DFT results

At the r2SCAN+SOC level, the (001) face of Pd4PtTa2 [C2/m] (12.6-Å-thick slab) shows an electronic DOS in a window of about ±0.2 eV centered on the Fermi energy of 0.483 states/eV per atom.